{"formula": "Al4Se3", "sg": "Pnnm", "case": "(010) facet", "xc": "r2SCAN+rVV10", "specific surface energy [J/m2]": 0.36}
{"formula": "Ti3Sc2Si4", "sg": "P2_1/c", "case": "(110) facet", "xc": "r2SCAN meta-GGA", "specific surface energy [J/m2]": 1.97}
{"formula": "Sr3Ta2O8", "sg": "C2/c", "case": "(11-1) surface", "xc": "r2SCAN meta-GGA", "specific surface energy [J/m2]": 0.62}
{"formula": "ZnSrAsF", "sg": "P4/nmm", "case": "(101) facet", "xc": "r2SCAN+rVV10", "specific surface energy [J/m2]": 0.84}